DFT results

| Formula | Symmetry | System | Method | Result |
|---|---|---|---|---|
| skutterudite BaFe4Sb12 | - | - | r2SCAN+rVV10 | net magnetic moment 0.12 μB/atom |
| SnGeO4 | P2/c | -3.6% biaxial strain in the (100) plane | DFT-r2SCAN | lattice constant a 4.714 Å; lattice constant b 5.317 Å; lattice constant c 4.811 Å; density 7.040 g/cm³; mean distance to the nearest neighbour 1.877 Å; shortest distance from O to its first shell of neighbours 1.829 Å |